{"compound": "Mg3ZnSi4N8", "space_group": "P1", "method": "HSE06+D3(BJ)", "calculated widest DOS gap near the Fermi level EF [eV]": 5.210, "calculated electronic gap between occupied and empty levels [eV]": 5.210}
{"compound": "MgO3V", "space_group": "Cmcm", "system": "Co atom occupying a Mg lattice site (Co_Mg), site fraction 1/6", "method": "PBEsol", "remark": "doubtful: the moment doesn't fit the electron count, so bands are partly filled on this k-mesh", "calculated widest DOS gap near the Fermi level EF [eV]": 0.456, "calculated electronic gap between occupied and empty levels [eV]": 0.000}
{"compound": "Co7Nb2", "space_group": "C2/m", "method": "PBEsol", "mean atomic volume [A^3/atom]": 11.7}
{"compound": "Ge4HfPd4Zr3", "space_group": "Pm", "method": "PBEsol", "mean atomic volume [A^3/atom]": 16.7}
{"compound": "Ni2Sc2Si", "space_group": "Immm", "method": "r2SCAN+rVV10", "D(E) averaged from about 0.2 eV below to about 0.2 eV above EF [states/eV per atom]": 0.720}
{"compound": "IrPtSi2Y", "space_group": "P4/nmm", "method": "optB88-vdW", "D(E) averaged from about 0.2 eV below to about 0.2 eV above EF [states/eV per atom]": 0.314}
{"compound": "Ru2Sn3Ti3", "space_group": "P-62m", "method": "TM", "remark": "doubtful: it includes the strain energy of another functional's geometry", "formation energy [eV atom⁻¹]": -0.51}
{"compound": "BaSr3Pd", "space_group": "I4mm", "system": "(100) surface, 6.0 Å film", "method": "BLYP", "remark": "doubtful: it includes the strain energy of another functional's geometry", "surface energy per unit area [J m-2]": 0.37}
{"compound": "V4Al5Ga", "space_group": "P-1", "method": "v2-sregTM", "calculated VBM–CBM gap [eV]": 0.00}
{"compound": "NiAs-type titanium monosulphide", "system": "Mg atom occupying a Ti lattice site (Mg_Ti), site fraction 1/18", "method": "r2SCAN", "D(E) averaged from about 0.4 eV below to about 0.4 eV above EF [states/eV per atom]": 0.645}
{"compound": "Cd2S5SeZn4", "space_group": "Pm", "system": "Ga atom occupying a Cd lattice site (Ga_Cd) (next to 3 S and 1 Se), site fraction 1/4", "method": "PET-OMat-S (machine-learned potential)", "substitutional energy [eV]": 0.71}
{"compound": "BaLiP (11-20) surface", "space_group": "P-6m2", "system": "13.1 Å slab", "method": "HISS", "calculated VBM–CBM gap [eV]": 1.34}